Computed values

formula & symmetry & system & method & remark & total magnetic moment per cell [μB] & maximum spin magnetic moment on a single atom [μB] \\
\hline
copper molybdate-III & - & Re$_\text{Cu}$ center, substituted fraction x = 1/4 & r2SCAN & not the ground state; doubtful: the run may have ended in a false, metastable or unconverged electronic or spin state & 3.932 & 1.439 \\
Ac2VAlO6 & Fm-3m & Cd substituting for Al, 1 in 4 & r2SCAN & - & 7 & 1.908 \\
rhombohedral SrBiFeTiO$_{6}$ & R3 & F$_\text{O}$ center (next to 1 Fe and 1 Ti), substituted fraction x = 1/24 & r2SCAN & not the ground state & 19 & 3.979 \\
hexagonal K$_{4}$Na$_{2}$AsBi & P$\bar{6}$m2 & Se$_\text{Bi}$ center, substituted fraction x = 1/4 & PBEsol & doubtful & 0.247 & 0.003 \\